Calculated properties

Ti3Ru2Pt in P4/mmm, (110) surface, 8.8 Å film; vdW-DF2 (remark: doubtful: it includes the strain energy of another functional's geometry); surface energy 1.46 J/m²
PbFe2HfO6 in Amm2; r2SCAN+rVV10 (remark: not the ground state; doubtful: it relaxed to a cell whose proportions differ from the given one's by over 8%); formation enthalpy -2.01 eV atom⁻¹
Co4Rh3 in R-3m, rhombohedral; GGA-PBEsol; volume per atom 12.0 Å^3/atom
MgI2 in P3m1, trigonal, nanosheet, thickness 1 layer; HSEsol; calculated E_g (direct) 5.017 eV; reciprocal of the direction-averaged inverse hole effective mass 0.590 m_e
NaO in Immm, (010) surface, 4.8 Å film; HSE06 hybrid DFT; ionization potential 4.51 eV
In5AsSb4 in I-4, tetragonal; r2SCAN+D4; volume per atom 33.4 Å^3/atom
AlAu3Pd in C2/m, monoclinic, (110) face, slab thickness = 11.4 Å; HSE06 hybrid DFT (remark: doubtful: it includes the strain energy of another functional's geometry); surface energy 1.16 J/m²
Al4SrO7 in C2/c, monoclinic, Se-on-Al substitution (site 1 of 2), sublattice concentration 1/8; r2SCAN+D3(BJ)-ATM (remark: doubtful: the result may have an error that comes from the set-up or the analysis); maximum local spin moment 0.223 μ_B